[r2SCAN meta-GGA] a-InGaZnO4 at a low density of 5.24 g/cm³, O atom (bonded to 2 In and 1 Zn; 3.71 Å from the defect) at an O vacancy (charge 0; the missing O was bonded to 1 Ga and 2 Zn; nearest metals Ga at 1.4 Å, Zn at 1.6 Å, Zn at 2.4 Å, Zn at 3.2 Å and In at 3.5 Å) (remark: such values missed their lab check; a learned potential made the glass): ¹⁷O C_Q = 4.92 MHz, EFG tensor asymmetry = 0.41